DFT results

- Ga$_3$In$_2$Bi$_5$ [I-4m2, #119], biaxially strained by +2.4% in the (100) plane: LDA cell volume per atom 34 A^3/atom